Simulation summary

gas-phase reaction WF5 + SiH4 → WHF4 + SiH3F
functional: transition-state theory on CCSD(T)//PBE0-D3(BJ)
remark: not checked against measurements
log10 of the rate per molecule in s⁻¹ under 100 Pa of the co-reactant (200 °C): -2.0
log10 of the rate per molecule in s⁻¹ under 100 Pa of the co-reactant (300 °C): -1.2
log10 of the rate per molecule in s⁻¹ under 100 Pa of the co-reactant (400 °C): -0.7

clean Si-terminated Ge(001)-(2×1), reaction SiH4(g) → SiH3* + H* (dissociative adsorption) at the two atoms of one dimer (bare Si and bare Si), 2.56 nm² cell
functional: transition-state theory on HSE06-D3(BJ)//r2SCAN+rVV10
remark: r2SCAN+rVV10 missed its lab check on barriers
log10 of the rate of crossing the barrier in s⁻¹ (from the gas at 1 Torr, per free site, 300 °C): 4.4
log10 of the rate of crossing the barrier in s⁻¹ (from the gas at 1 Torr, per free site, 400 °C): 4.2
log10 of the rate of crossing the barrier in s⁻¹ (from the gas at 1 Torr, per free site, 500 °C): 4.1
log10 of the rate constant of crossing the barrier in s⁻¹ (from the adsorbed state, 300 °C): 10.3
log10 of the rate constant of crossing the barrier in s⁻¹ (from the adsorbed state, 400 °C): 10.5
log10 of the rate constant of crossing the barrier in s⁻¹ (from the adsorbed state, 500 °C): 10.7

Si(100)-2×1 passivated with one OH/H pair per dimer, OH aligned along one side of the row, after OH-to-F exchange at 1.7 nm⁻², recoil ejection of F from the surface, kick along the outward normal to the F atom, which has 1 F-Si bond to the surface and lies 0.66 Å below the highest atom, 1.18 nm² cell at 0 K, one trajectory after a recoil of 6.878 eV
functional: r2SCAN molecular dynamics
rise of the F (at 6.72 fs): 0.53 Å
rise of the F (at 14.71 fs): 1.06 Å
rise of the F (at 23.7 fs): 1.55 Å
rise of the F (at 34.2 fs): 2.02 Å
rise of the F (at 47.7 fs): 2.53 Å
rise of the F (at 62.7 fs): 3.04 Å

cyclo[CH(SiI₃)CHCHCHCH]* -> (Cp)* + SiI₃* on Si-terminated CoSi₂(111)
functional: harmonic transition-state theory on optB88-vdW//rev-vdW-DF2
remark: the same calculation in rev-vdW-DF2 missed its lab check on barriers
log10 of the forward rate constant in s⁻¹ (200 °C): 3.1
log10 of the forward rate constant in s⁻¹ (300 °C): 5.1
log10 of the forward rate constant in s⁻¹ (400 °C): 6.5
log10 of the backward rate constant in s⁻¹ (300 °C, per site at unit coverages): -0.8
log10 of the reaction probability per collision from the gas (300 °C): -4.5

rearranged form of amorphous SiO2 with F, one impact of a neutral 35 eV Ar atom, incident along the normal, aimed at a point 0.1 Å from the middle of the widest gap between the top atoms, on a line that passes 1.84 Å from F 0.5 Å below the top and 1.56 Å from O 1.2 Å below the top, slab at 0 K, at the moment of the greatest force on the projectile
functional: r2SCAN molecular dynamics
remark: one trajectory, not a mean; a learned potential made the glass
force on the projectile: 26.0 eV/Å
distance from the projectile to the nearest O atom: 1.63 Å
depth of the projectile (below the host's highest atom, negative above it): 3.02 Å

N_O in amorphous In-Ga-Zn-O (In:Ga:Zn = 10:1:1), at an O site originally bonded to In at 2.11 Å, In at 2.18 Å, In at 2.20 Å, In at 2.44 Å
functional: DD-PBE0
remark: a learned potential made the glass; not checked against measurements, and a related check on crystals missed; one site in one model
reaction energy of filling the O vacancy (negative if favourable) (from ½N2, charge 0 when empty and -1 when filled, Fermi level at the conduction band minimum): 0.70 eV
reaction energy of filling the O vacancy (negative if favourable) (from ½N2, charge +2 when empty and -1 when filled, Fermi level at the conduction band minimum): 0.74 eV

amorphous InGaZnO₄, O atom (bonded to 1 In and 2 Ga; 3.59 Å from the defect) at interstitial H (charge -1; as a hydroxyl; nearest metals Ga at 2.4 Å, Zn at 2.6 Å, In at 2.8 Å, Ga at 3.1 Å and Zn at 3.3 Å)
functional: LAK on r2SCAN geometries
remark: such values missed their lab check; a learned potential made the glass; metals trap two of the electrons, and in HSE06 such forms are almost never as stable as charge +1; includes a lasting rearrangement of the glass
quadrupole coupling C_Q of ¹⁷O: 4.35 MHz

one aluminum atom incorporated on the silicon sublattice of NiSi at 3.3 Å below the Ni/Si-terminated (010) face, axes b < a < c
functional: rev-vdW-DF2
remark: this method missed its lab check on pure metals; run without spin, though it may be magnetic
substitution energy (Al taken from solid Al, Si returned to solid Si): -0.11 eV
segregation energy (from the like site 5.0 Å deep, negative if this site is favored): -0.07 eV

reaction MeCpH* → (MeCp)* + H* on Ru(0001), MeCpH: 1-methylcyclopentadiene
functional: harmonic transition-state theory on rev-vdW-DF2
remark: this method missed its lab check on barriers
log10 of the forward rate constant in s⁻¹ (200 °C): 11.8
log10 of the forward rate constant in s⁻¹ (300 °C): 12.1
log10 of the forward rate constant in s⁻¹ (400 °C): 12.3
log10 of the backward rate constant in s⁻¹ (300 °C, per site at unit coverages): 4.6
log10 of the reaction probability per collision from the gas (300 °C): 0.0

GaAs in No. 216, ordered alloy with Sb on 1 of 8 As sites, neutral Ga8As7Sb cell of symmetry F-43m, in shear on (111) along [11-2], other stresses relaxed
functional: RPBE
true shear stress (at 1.4% shear strain): 0.42 GPa
true shear stress (at 3.5% shear strain): 1.03 GPa
true shear stress (at 7% shear strain): 1.94 GPa
true shear stress (at 10.5% shear strain): 2.74 GPa
true shear stress (at 14% shear strain): 3.39 GPa
true shear stress (at 17.5% shear strain): 3.92 GPa

the reaction Al(CH3)3Br* → Al(CH3)3* + Br* on Al-terminated Al3Ta(110)
functional: RPBE//rev-vdW-DF2
remark: only an estimate, as no saddle converged
activation barrier from the adsorbed reactant: 0.20 eV

gas-phase reaction Al(CH3CH2CH2CH2)(CH3)2 → Al(CH3CH2CH2CH2)(CH3) + CH3
functional: PBE0-D3(BJ)
remark: not checked against measurements
reaction enthalpy at 298 K: 332.6 kJ/mol
reaction entropy at 298 K and 1 bar: 154 J/(mol K)

reaction acac* → CH3C(O)CC(CH3)O* + H* on Al-terminated RuAl(100), acac: acetylacetonate
functional: r2SCAN+rVV10//rev-vdW-DF2
remark: not checked against measurements
reaction energy (each species adsorbed separately): 0.02 eV

PhSH adsorbed on bare θ-TaN(0001), ending in Ta, coverage 1.12 per nm², reacted: split into C6H5S (on Ta) and H (on Ta), 1 S-H bond opened
functional: r2SCAN+rVV10
remark: this method missed its lab check; the surface is metastable, as it has a lower form; other products may be lower
reactive adsorption energy from the gas (negative if exothermic): -7.92 eV

isolated Sr⁰–Os⁰ atom pair, lowest electronic state found, spin-unrestricted
functional: scalar-relativistic LDA
remark: unlike r2SCAN's
net number of unpaired spins (1.8 Å apart): 0.00

the reaction SiH2SiH2* → 2 SiH2* on Si-terminated NbSi2(10-12)
functional: harmonic transition-state theory on rev-vdW-DF2
remark: this method missed its lab check on barriers
log10 of the backward rate constant in s⁻¹ (300 °C, per site at unit coverages): 8.8

electron ionization of gaseous RuH with loss of a neutral hydrogen atom to leave Ru⁺ + 2e⁻
functional: r2SCAN-D4//ωB97X-D3(BJ)
remark: not checked against measurements; includes a large, rough spin-orbit shift; an atom's spin-orbit lowering may be too small
thermochemical threshold energy at 0 K: 10.22 eV

gaseous OsO2F⁺, cation of: fluorodioxoosmium
functional: ωB97M-V//ωB97X-D3(BJ)
ground-state spin multiplicity: 1

gaseous InF2, name: indium difluoride
functional: ωB97M-V without VV10//ωB97X-D3(BJ)
remark: not checked against measurements
mean static electronic polarizability: 5.63 Å³

additional aluminum atom in the amorphous HfSiO₄ matrix, charge +3, mean over cells
functional: r²SCAN
remark: not checked against measurements; a learned potential made the glass
barrier to migrate 10 Å from its lowest site: 3.09 eV

H2O adsorbed on bare zinc-blende ZnS(110), coverage 0.82 per nm², intact
functional: HSE06-D3//r2SCAN+rVV10
remark: the same calculation in r2SCAN+rVV10 missed its lab check
adsorption energy (negative if bound): -0.92 eV

gas-phase dissociative electron attachment e⁻ + AlCl2(NEt2) → AlCl2 + NEt2⁻
functional: r2SCAN-D4//ωB97X-D3(BJ)
remark: not checked against measurements
thermochemical threshold energy at 0 K: 3.04 eV

sapphire (Al₂O₃), interstitial iridium atom, net spin 0 μB at charge +1 and 1 μB at charge 0
functional: r²SCAN
remark: one charge is never the lowest (negative U); this method missed its lab check
transition level above valence band (+1/0): 4.61 eV
transition level below conduction band (+1/0): 2.54 eV

Ta adatom at a close-packed W(110) step
functional: r2SCAN+rVV10
remark: this method missed its lab check on barriers; the slab's magnetism may be an artefact
hopping barrier on the upper terrace: 0.763 eV
hopping barrier along the step's foot: 0.801 eV
barrier for descending the step by a hop, from its upper edge: 2.151 eV
Ehrlich-Schwoebel barrier by a hop (descent saddle less terrace saddle): 1.889 eV
barrier for descending the step by exchange, from its upper edge: 1.422 eV
Ehrlich-Schwoebel barrier by exchange (descent saddle less terrace saddle): 1.160 eV

gas-phase reaction P(OMe)3 → P(OMe)2 + OMe
functional: CCSD(T)//PBE0-D3(BJ)
remark: not checked against measurements
bond dissociation enthalpy at 298 K: 390.9 kJ/mol

the gas-phase reaction NbF4(hmds) → NbF4 + hmds, hmds: bis(trimethylsilyl)amido
functional: a collision-limit estimate on r2SCAN-D4//PBE0-D3(BJ)
remark: not checked against measurements
log10 of an upper bound on the high-pressure rate constant in s⁻¹ (200 °C): -19.9
log10 of an upper bound on the high-pressure rate constant in s⁻¹ (300 °C): -12.7
log10 of an upper bound on the high-pressure rate constant in s⁻¹ (400 °C): -7.7

gaseous Mo(cod)(CO)2⁻, doublet, anion of: dicarbonyl(1,5-cyclooctadiene)molybdenum
functional: PBE0-D3(BJ)//ωB97X-D3(BJ)
electronic energy of the quartet relative to the doublet: 0.36 eV

NbNiAs in No. 62, r2SCAN structure, axes b < a < c
functional: PBEsol
ballistic conductance per area (across the (001) plane): 0.167 ×10¹⁵ S/m²
ballistic conductance per area (across the (100) plane): 0.157 ×10¹⁵ S/m²
ballistic conductance per area (across the (010) plane): 0.153 ×10¹⁵ S/m²
ballistic conductance per area (across the (110) plane): 0.156 ×10¹⁵ S/m²
ballistic conductance per area (across the (101) plane): 0.170 ×10¹⁵ S/m²
ballistic conductance per area (across the (011) plane): 0.156 ×10¹⁵ S/m²

amorphous indium gallium zinc oxide with an atomic ratio of In:Ga:Zn = 4:2:3, O atom (bonded to 2 Ga and 2 Zn; 2.77 Å from the defect) at an O vacancy holding one H (charge +1; as H on metal; the missing O was bonded to 2 In and 2 Zn; nearest metals In at 2.0 Å, Zn at 2.2 Å, In at 2.3 Å, Zn at 2.6 Å and In at 3.4 Å)
functional: LAK on r2SCAN geometries
remark: such values missed their lab check; a learned potential made the glass
quadrupole coupling C_Q of ¹⁷O: 2.86 MHz

AlN in No. 186, wurtzite structure, in uniaxial strain normal to (0001), lateral lattice held
functional: r²SCAN
true tensile stress (at 1.2% tensile strain): 4.63 GPa
true tensile stress (at 3% tensile strain): 11.5 GPa
true tensile stress (at 6% tensile strain): 22.3 GPa
true tensile stress (at 9% tensile strain): 31.5 GPa
true tensile stress (at 12% tensile strain): 38.3 GPa
true tensile stress (at 15% tensile strain): 41.2 GPa

H at an interstitial site in amorphous Ga-Zn oxide (Ga:Zn = 1:1 at. ratio)
functional: HSE06
remark: a learned potential made the glass; not checked against measurements; some of its traps are shallow in r2SCAN, and may ionise in a larger cell
standard deviation over sites of the energy as a hydroxyl beside two trapped electrons less that as a hydride (charge -1): 0.42 eV

Si at the Σ3 (111)[1-10] symmetric tilt grain boundary (coherent twin) in fcc Ir, substituting for Ir, 5.21 solute atoms per nm²
functional: PBEsol + spin-orbit coupling + Landauer transport
remark: the same calculation in r2SCAN missed its lab check on pure metals' clean boundaries; may not be converged
specific resistance added to the clean boundary's: 0.396 fΩ m²
specific resistance: 0.534 fΩ m²
mean electron reflection probability: 49.2 %
Landauer conductance per area: 0.9228 ×10¹⁵ S/m²